1. tetragonal Mg$_{2}$AuAg (#123), neutral vacancy on the Ag sublattice, 32-atom supercell: DFT (r2SCAN) D(E) averaged from about 0.4 eV below to about 0.4 eV above E$_{F}$ 0.276 states/eV per atom
2. tetragonal Ta$_{2}$MoMn (#123): hybrid DFT (HSE06) D(E) averaged from about 0.4 eV below to about 0.4 eV above E$_{F}$ 0.539 states/eV per atom
3. rhombohedral W$_{3}$Mo$_{3}$Al$_{2}$ (#155), Ge replacing Al, 1 out of 8: mTASK D(E) averaged from about 0.4 eV below to about 0.4 eV above E$_{F}$ 0.385 states/eV per atom
4. orthorhombic lead dioxide (#62), Si replacing O (4-fold site), 1 out of 16: AM05 (remark: doubtful: the average over energy may be far from the value at the Fermi level itself, and can even change the other way) D(E) averaged from about 0.4 eV below to about 0.4 eV above E$_{F}$ 0.150 states/eV per atom